Computed values

| Formula | Space group | Case | measured | Method | Remark | Ionisation energy [eV] |
|---|---|---|---|---|---|---|
| S2Sn | - | free-standing 2D crystal | - | DFT-PBEsol | - | 6.75 |
| HfMoN2 | P-6m2 | (11-20) surface, 4.4 Å film | - | DFT (LDA) | - | 3.47 |
| 1T-SSeSn | - | free-standing 2D crystal, 2 layers | - | DFT (LDA) | doubtful | 6.57 |
| Al2InP3(11-20) | P3m1 | 4.0 Å film | - | HSEsol | - | 6.33 |
| GeSb2Te4 | R3m | free-standing 2D crystal, 1 layer | - | DFT-r2SCAN | doubtful | 4.67 |
| N3Sc2Y(010) | Immm | 4.6 Å film | - | DFT-PBE | - | 3.05 |
| rocksalt PbS(110) | - | 4.2 Å film | PbS (Fm-3m): ionisation energy 5 eV (photoemission threshold) | DFT-HSE06 | - | 5.31 |
| w-AlN(10-10) | - | 8.1 Å film | AlN (P63mc): ionisation energy 9.5 eV (air-exposed epitaxial film, unchanged after sputter and anneal, synchrotron ARUPS) | DFT-PBEsol | - | 5.70 |
| ordered Sb2Se1.5Te1.5 | Pm | free-standing 2D crystal, 1 layer | - | HSE06@PBE | doubtful | 5.03 |
| CoIn2Na3O6(010) | C2/m | 9.4 Å film | - | DFT-PBEsol | - | 3.65 |
| CdPb4STe4(11-20) | R3m | 8.8 Å film | - | DFT-r2SCAN | - | 4.97 |
| MoS2 | - | free-standing 2D crystal | - | SCAN | - | 6.16 |